Calculated properties

rhombohedral LAO, W at an interstitial site
functional: r²SCAN with HSE06 band edges
remark: a lower state may be missing; such peaks were too low in GaN
emission maximum assuming radiative electron capture by a center of charge +3: 1.03 eV

hydrolysis of the Si–N bond in the silicon nitride cluster model SiF₃-NHSiH₃ by water in aqueous solution, no added explicit water, 1 mol L⁻¹ etchant, associative reaction path
functional: PBE0-D3(BJ)/SMD//B3LYP-D4
remark: this method missed its lab check
G(reactant complex) − G(separated reactants) at 25 °C: 17.8 kJ mol⁻¹
ΔG‡(TS1) vs. separated reactants (Si–O formation + H transfer, 25 °C): 98.0 kJ mol⁻¹
Gibbs free energy of the intermediate (adduct) relative to the separated reactants at 25 °C: -22.8 kJ mol⁻¹
free energy of the second transition state (Si–N bond breaking) relative to the isolated reactants at 25 °C: -4.1 kJ mol⁻¹
free energy of the product complex with respect to the isolated reactants at 25 °C: -21.0 kJ mol⁻¹

Al₂O₃ (amorphous, bare surface), surface O atom (bonded to 3 Al; 1.3 Å below the adsorbate-free surface's top heavy atom) beside intact adsorbed pyridine, areal coverage of 0.90 per square nanometer
functional: r²SCAN on r²SCAN+rVV10 geometries
remark: one small patch, and a learned potential made the glass; a bond of the surface opens
ground-state partial charge on O from Bader analysis: -1.65 e
final-state Bader charge of O, including the core-hole charge: -0.92 e

interstitial oxygen in amorphous Ga₂O₃
functional: DD-PBE0
remark: a learned potential made the glass; not checked against measurements; it may sooner change its charge at most sites; a lower hop is often missed
standard deviation over sites of the lowest single-hop barrier (charge 0, the O-O bond passes to another pair of O): 0.25 eV

P-for-Mo substitution in a freestanding 2H-phase MoS₂ monolayer
functional: HSE
remark: such values missed their lab check
donor level (0/+1) above Ev: 0.30 eV
donor level (0/+1) below Ec: 1.92 eV
(+1/0) charge transition level relative to the vacuum level: -6.07 eV
acceptor level (-1/0) above Ev: 1.22 eV
acceptor level (-1/0) below Ec: 1.01 eV
(0/-1) charge transition level relative to the vacuum level: -5.16 eV

clean (110) surface of molybdenum, band of the symmetric Mo-N stretch of N bonded to two C and two Mo (mixed with the motion of the slab's own bonds; one mode per cell) at the reacting site before the step NMe2* → MeN=CH2* + H* (earlier: NMe2 is adsorbed alone), in-plane cell area of 1.1 nm²
functional: rev-vdW-DF2
average length of the bonds undergoing the stretching vibration: 2.205 angstrom

the reaction ZrBr3* → ZrBr2* + Br* on Al-terminated D023-ZrAl3(110)
functional: rev-vdW-DF2
stretched Zr-Br bond length in the TS geometry (bond breaking): 3.41 angstrom
magnitude of the TS imaginary frequency with the slab atoms held fixed: 46 cm^-1
total net Bader charge of the adsorbed species in the TS geometry: -0.84 e
ZPE correction to the forward barrier: -0.01 eV

O interstitial close to the Ge(001)/Al₂O₃ interface, 0.6 Å into the Ge from interface 2, the lower (001) face of Ge against Al2O3, bonded to 2 Ge at charge 0, bonded to 1 Al + 2 Ge at charge -2
functional: HISS
remark: one site in one model; shallow levels aren't counted
stable defect charge state q from VBM to CBM of Ge: 0.00 e